DFT results

Formula  Space group  System  Functional  Remark  Result
monoclinic zirconia  P2<sub>1</sub>/c  La<sub>Zr</sub>–Hf<sub>Zr</sub> center, charge 0, spin 1/2, about C1 symmetry, nucleus: Zr with 7 O at 2.04 to 2.25 Å, 3.19 Å from the atom with the most spin  HSE  a lower, rearranged state exists; the isotropic part is numerically unsure by about 3 MHz; the isotropic part lacks core polarization  ⁹¹Zr hyperfine interaction tensor eigenvalue closest to zero 4.37 MHz; ⁹¹Zr hyperfine interaction tensor eigenvalue of second-largest magnitude 4.49 MHz; zirconium-91 principal hyperfine coupling (largest in magnitude) 4.90 MHz
(2×2)-O/Ru(0001), 0.25 ML in hcp hollow sites  -  band of the antisymmetric C-H stretch of CH3 bonded to N (mixed with the C-H stretch of CH3 bonded to N; the 3rd highest in wavenumber of 3 such; 2 modes per cell) at the reacting site after the step Hf(NMe2)4 → Hf(NMe2)3* + NMe2*, 1.0 nm² cell  GGA-PBEsol  not checked against measurements; the product may have lower forms  IR intensity per cell from the dynamic dipole normal to the surface 6.7 km/mol
cation-codoped polar orthorhombic ZrO<sub>2</sub> containing Mg (6.25% of cation sites) and Ta (12.5% of cation sites)  -  stress-free, one quasi-random Zr26Ta4Mg2O64 cell, single domain, axis 1 the long one and 3 along the polarization as counted from fluorite  GGA-PBEsol  not checked against measurements  e33 -1.60 C m⁻²; e31 -1.97 C m⁻²; e32 -1.81 C m⁻²; e15 -0.27 C m⁻²; e24 0.77 C m⁻²
splitting of surface-bound Rh(CH<sub>2</sub>CHCH<sub>2</sub>)(CO)<sub>2</sub> into surface-bound Rh(CH<sub>2</sub>CHCH)(CO)<sub>2</sub> and H on the Al/Rh-terminated (110) face of RhAl already carrying 5.9 CH<sub>3</sub> adsorbates per square nanometer  -  1.01 nm² cell  r2SCAN+rVV10//rev-vdW-DF2  the same calculation in rev-vdW-DF2 missed its lab check on clean surfaces' barriers; the barrier may be too high, as the path starts above the reactants' lowest state; the layer rearranges into a higher form than its reference, and a lower one may exist  activation barrier relative to the adsorbed reactant 2.06 eV; transition-state level on the energy profile, with the gas-phase reactant as zero -0.62 eV; transition-state energy relative to that on the clean surface, both referenced to the gas phase 1.61 eV
surface step Ru(PF<sub>3</sub>)<sub>2</sub>(ads) → Ru(PF<sub>3</sub>)(ads) + PF<sub>3</sub>(ads) on RuSi(110) (CsCl type, Ru/Si termination) with 14.4 preadsorbed Si per nm²  -  0.97 nm² cell  rev-vdW-DF2  the barrier may be too high, as the path starts above the reactants' lowest state; the surface itself rearranges  Ru-P bond length in the transition state (breaking bond) 3.30 Å; imaginary frequency of the transition state (magnitude, rigid slab) 58 cm⁻¹; net QTAIM charge on the adsorbate in the transition state -1.04 e; ZPVE correction to the forward barrier height -0.05 eV
rutile germanium dioxide  -  point defect Os<sub>Ge</sub>, in its lowest form at each charge  HSE  the supercell may bias an open shell's anisotropy; not checked against measurements  minimum principal component of the elastic dipole tensor for q = 0 (positive = expansive) 4.3 eV; second-largest principal component of the elastic dipole tensor for charge state 0 (positive if the defect expands the lattice) 8.3 eV; largest eigenvalue of the defect force-dipole tensor at charge 0 (positive when the defect expands the lattice) 15.3 eV
atomic Cl adsorbed on Si-terminated PtSi(011) (axes b < a < c) precovered with 4.4 PF<sub>3</sub> per nm²  -  1.58 nm² cell  rev-vdW-DF2  this method missed its lab check on clean surfaces; the layer has a lower arrangement that the search missed; the search may have missed a lower arrangement of the layer  E<sub>ad</sub> (negative = bound) -3.79 eV
a bilayer of BiTeCl (Te-Bi-Cl from the bottom) sliding from AbC AcB to AbC BaC stacking  -  sites lettered from the bottom, anions in capitals  optB86b-vdW  not checked against measurements; sensitive to the choice of valence shells  layer–layer binding energy per unit area, AbC BaC stacked 16.64 meV Å⁻²; activation energy for interlayer sliding from AbC BaC stacking 24.43 meV per unit cell; areal energy barrier to sliding, leaving the AbC BaC stacking configuration 1.572 meV Å⁻²; activation energy for interlayer sliding from AbC AcB stacking 18.55 meV per unit cell; peak shear stress τ<sub>max</sub>, sliding from the AbC BaC stacking 320 MPa